{"formula": "Y4AsTe3", "sg": "Cmmm", "xc": "r²SCAN+rVV10", "field gradient Vzz (As) [×10²¹ V/m²]": 0.80, "field gradient's asymmetry (As)": 0.39, "quadrupole coupling size (As) [MHz]": 5.99, "highest NQR line (As) [MHz]": 3.07}